First-principles data

- HfZr12Al3 in P4/mmm, No. 123, neutral V_Zr (site 2 of 5), 32-atom cell, from the pure elements: PBEsol defect formation enthalpy ΔHf 2.08 eV
- TiNbCSn in P-3m1, No. 164, neutral V_C (next to 6 Nb), 32-atom cell, from the pure elements: r2SCAN defect formation enthalpy ΔHf 2.14 eV
- Zn8SSe7 in Cm, No. 8, neutral V_Se (site 5 of 5), 32-atom cell, from the pure elements: r2SCAN defect formation enthalpy ΔHf 3.88 eV
- Mg6GaAl in P4/mmm, No. 123, neutral V_Al, 64-atom cell, from the pure elements: LDA (remark: doubtful: it includes the strain energy of another functional's geometry) defect formation enthalpy ΔHf 1.00 eV
- SrLaAuGe in F-43m, No. 216, neutral V_La, 32-atom cell, from the pure elements: PBEsol defect formation enthalpy ΔHf 2.83 eV
- Ti5Mo5Ge3Si3 in Cm, No. 8, neutral V_Si (next to 1 Ge, 5 Mo and 3 Ti), 32-atom cell, from the pure elements: SevenNet-l3i5 (machine-learned potential) defect formation enthalpy ΔHf 2.35 eV
- CrFe2Ni5 in I4/mmm, No. 139, neutral Fe_Ni (next to 4 Fe and 8 Ni), 32-atom cell, from the pure elements: r2SCAN (remark: doubtful: it includes the strain energy of another functional's geometry) defect formation enthalpy ΔHf 0.10 eV
- K4Ta3NbO12 in Im-3m, No. 229, neutral V_K, 40-atom cell, from the pure elements: PBEsol defect formation enthalpy ΔHf 4.43 eV
- Li6AsSb in P-6m2, No. 187, neutral O_i, 24-atom cell, from the pure elements: PBEsol defect formation enthalpy ΔHf -2.59 eV
- Cs2LuAgCl6 in Fm-3m, No. 225, neutral V_Lu, 40-atom cell, from the pure elements: r²SCAN+rVV10 (remark: doubtful: it includes the strain energy of another functional's geometry) defect formation enthalpy ΔHf 10.26 eV
- HfNi4Al3 in R-3m, No. 166, neutral Ni_Hf, 32-atom cell, from the pure elements: PBEsol defect formation enthalpy ΔHf 1.03 eV
- SnGe6Si in Amm2, No. 38, neutral Ge_Sn, 32-atom cell, from the pure elements: LAK defect formation enthalpy ΔHf -0.29 eV
- Sr3ZrAl2O9 in P-3m1, No. 164, neutral V_O (next to 1 Al and 1 Zr), 45-atom cell, from the pure elements: MACE-MPA-0 (machine-learned potential) defect formation enthalpy ΔHf 0.75 eV
- Fe4RhPt in F-43m, No. 216, neutral Rh_Pt, 24-atom cell, from the pure elements: vdW-DF-cx (remark: doubtful: it includes the strain energy of another functional's geometry) defect formation enthalpy ΔHf 0.64 eV
- PtAgBi2O6 in R3, No. 146, neutral Ag_Bi (site 2 of 2), 30-atom cell, from the pure elements: PBEsol defect formation enthalpy ΔHf 2.98 eV
- In2AlAsSb2 in Pm, neutral In vacancy (site 2 of 4), 24-atom cell, from the pure elements: HSE06 (remark: doubtful) defect formation enthalpy ΔHf 3.08 eV